Simulation summary

1. ZrNi<sub>5</sub>B<sub>2</sub> in #71: DFT-r2SCAN imaginary part of the dielectric constant due to interband transitions at 3 eV 11, imaginary part of the dielectric constant due to interband transitions at 5 eV 7.2
2. SrLa<sub>2</sub>Mg in #99: DFT-r2SCAN imaginary part of the dielectric constant due to interband transitions at 0.5 eV 87, imaginary part of the dielectric constant due to interband transitions at 0.75 eV 55, imaginary part of the dielectric constant due to interband transitions at 1 eV 41, imaginary part of the dielectric constant due to interband transitions at 1.25 eV 30, imaginary part of the dielectric constant due to interband transitions at 1.5 eV 24, imaginary part of the dielectric constant due to interband transitions at 2 eV 15
3. YMnRuSi2 in I-4m2: DFT-r2SCAN imaginary part of the dielectric constant due to interband transitions at 3 eV 13, imaginary part of the dielectric constant due to interband transitions at 5 eV 7.2
4. NiCo<sub>2</sub>Se<sub>6</sub> in #12: r2SCAN+rVV10 imaginary part of the dielectric constant due to interband transitions at 0.5 eV 22, imaginary part of the dielectric constant due to interband transitions at 0.75 eV 20, imaginary part of the dielectric constant due to interband transitions at 1 eV 20, imaginary part of the dielectric constant due to interband transitions at 1.25 eV 29, imaginary part of the dielectric constant due to interband transitions at 1.5 eV 22, imaginary part of the dielectric constant due to interband transitions at 2 eV 17
5. TaRu<sub>6</sub>Ga<sub>5</sub> in #65: DFT-r2SCAN imaginary part of the dielectric constant due to interband transitions at 0.5 eV 54, imaginary part of the dielectric constant due to interband transitions at 0.75 eV 25, imaginary part of the dielectric constant due to interband transitions at 1 eV 15, imaginary part of the dielectric constant due to interband transitions at 1.25 eV 9.7, imaginary part of the dielectric constant due to interband transitions at 1.5 eV 8.8, imaginary part of the dielectric constant due to interband transitions at 2 eV 11
6. RuRhCuGe in F-43m: DFT-r2SCAN imaginary part of the dielectric constant due to interband transitions at 0.5 eV 57, imaginary part of the dielectric constant due to interband transitions at 0.75 eV 45, imaginary part of the dielectric constant due to interband transitions at 1 eV 22, imaginary part of the dielectric constant due to interband transitions at 1.25 eV 20, imaginary part of the dielectric constant due to interband transitions at 1.5 eV 12, imaginary part of the dielectric constant due to interband transitions at 2 eV 16
7. TaFeRhZn in #216: DFT-r2SCAN imaginary part of the dielectric constant due to interband transitions at 0.5 eV 65, imaginary part of the dielectric constant due to interband transitions at 0.75 eV 41, imaginary part of the dielectric constant due to interband transitions at 1 eV 32, imaginary part of the dielectric constant due to interband transitions at 1.25 eV 27, imaginary part of the dielectric constant due to interband transitions at 1.5 eV 24, imaginary part of the dielectric constant due to interband transitions at 2 eV 22
8. Ti<sub>2</sub>RuAl in #123: DFT-r2SCAN imaginary part of the dielectric constant due to interband transitions at 0.5 eV 46, imaginary part of the dielectric constant due to interband transitions at 0.75 eV 41, imaginary part of the dielectric constant due to interband transitions at 1 eV 32, imaginary part of the dielectric constant due to interband transitions at 1.25 eV 32, imaginary part of the dielectric constant due to interband transitions at 1.5 eV 32, imaginary part of the dielectric constant due to interband transitions at 2 eV 26